Compound & Symmetry & Case & Theory & Average N–In bond length over 3 bonds to the defect N [angstrom] \\
\hline
bixbyite In₂O₃ & Ia3̄ & N(O) center, charge 0, C1 symmetry & HSE06 at r2SCAN's lattice & 2.168 \\